DFT results

- InSbSeTe2 [#44], same cell size and shape as BiSbSeTe2: rev-vdW-DF2 mean density of states in a window of roughly ±0.2 eV centred on EF 0.543 states/eV per atom
- titanium tin sulfide (TiSnS4) [#65]: PBEsol (remark: doubtful) mean density of states in a window of roughly ±0.2 eV centred on EF 0.140 states/eV per atom
- platinum nickel telluride (PtNiTe2) [#164]: PBE mean density of states in a window of roughly ±0.2 eV centred on EF 0.647 states/eV per atom
- HfNbN2 [P-6m2], at 5 GPa: LDA mean density of states in a window of roughly ±0.2 eV centred on EF 0.328 states/eV per atom, mean magnitude of the group velocity on the Fermi surface 4.802 10⁵ m/s
- LiGaS2 [Pmmm], on the lattice of LiAlS2: PBEsol (remark: doubtful) mean density of states in a window of roughly ±0.2 eV centred on EF 0.072 states/eV per atom
- hafnium tantalum carbide (HfTaC2) [#166]: PBEsol mean density of states in a window of roughly ±0.2 eV centred on EF 0.280 states/eV per atom, mean magnitude of the group velocity on the Fermi surface 7.496 10⁵ m/s
- tantalum tungsten telluride (TaWTe4), sheet, -1.5% in-plane biaxial strain: PBEsol mean density of states in a window of roughly ±0.2 eV centred on EF 0.686 states/eV per atom, E_strained − E_unstrained 5.915 meV/atom, mean in-plane stress (σxx + σyy)/2 (negative in compression) -1.578 N/m
- gold gallium sulfide (AuGaS2) [#12]: PBE mean density of states in a window of roughly ±0.2 eV centred on EF 0.289 states/eV per atom, mean magnitude of the group velocity on the Fermi surface 5.502 10⁵ m/s
- Al [Fm-3m], at 3 GPa: LDA mean density of states in a window of roughly ±0.2 eV centred on EF 0.376 states/eV per atom, mean magnitude of the group velocity on the Fermi surface 14.91 10⁵ m/s
- indium telluride (In3Te4) [#166], biaxially strained by +2.4% in the (0001) plane: PBE+D3(BJ) mean density of states in a window of roughly ±0.2 eV centred on EF 0.270 states/eV per atom, E_strained − E_unstrained 7.589 meV/atom, average in-plane normal stress (+ tensile, − compressive) 1.615 GPa
- Co6ZnGeC2 [#123], biaxially strained by -1.6% in the (001) plane: LDA mean density of states in a window of roughly ±0.2 eV centred on EF 0.562 states/eV per atom, E_strained − E_unstrained 8.911 meV/atom, average in-plane normal stress (+ tensile, − compressive) -9.197 GPa
- lead aluminum tin oxide (PbAl2SnO6) [#225]: LDA mean density of states in a window of roughly ±0.2 eV centred on EF 0.542 states/eV per atom